First-principles data

Li3Sn in Fm-3m, at 3 GPa by r²SCAN+D3(BJ) => density of states within about 0.2 eV of the Fermi level 0.280 states/eV per atom, mean Fermi velocity 9.049 10⁵ m/s
orthorhombic Ag4Al in Cmmm by r2SCAN meta-GGA => density of states within about 0.2 eV of the Fermi level 0.273 states/eV per atom, Drude plasma energy (mean over directions) 7.371 eV, resistivity times mean free path, ρλ (mean over directions) 10.91 10⁻¹⁶ Ω m²
PtPdIn in C2/m, +1.8% shear strain between [010] and [001] by HSE06 hybrid DFT => density of states within about 0.2 eV of the Fermi level 0.240 states/eV per atom, energy relative to the unstrained cell 1.078 meV/atom, shear stress 1.179 GPa
orthorhombic Ca2Bi3 in Immm by GGA-PBEsol => lowest optical phonon at the zone centre (negative if imaginary) 27.16 cm⁻¹
trigonal MgZn2Se2Te in P3m1 by r2SCAN meta-GGA => energy of formation -0.86 eV per atom
Al5P2Sb3 in I-4m2 by GGA-PBEsol (remark: without LO-TO splitting) => top optical phonon 400 cm⁻¹
trigonal ordered Cd0.25Hg0.25Zn0.5Se in P3m1 by GGA-PBEsol => lowest optical phonon at the zone centre (negative if imaginary) 20.40 cm⁻¹
orthorhombic ordered Zn0.5Cd0.5S0.25Se0.5Te0.25 in Amm2 by GGA-PBEsol => longitudinal speed of sound in a polycrystal 3.891 km/s, transverse speed of sound in a polycrystal 1.927 km/s, elastic Debye temperature 218.4 K